First-principles data

Y on Zr's site next to interstitial H in monoclinic ZrO2 (P21/c) (charge -1, spin 1/2, about C1 symmetry, nucleus: Zr with 7 O at 2.14 to 2.26 Å and 1 H at 2.35 Å, with the most spin) was studied in HSE06 hybrid DFT (remark: hardly checked against measurements for such a metal; this charge is never the stable one; much of the isotropic part may be the PAW potential's error; the isotropic part is numerically unsure by about 3 MHz; the orbital term is left out, and may be large; the isotropic part lacks core polarization), where its isotropic hyperfine parameter a for zirconium-91 equals 64.2 MHz.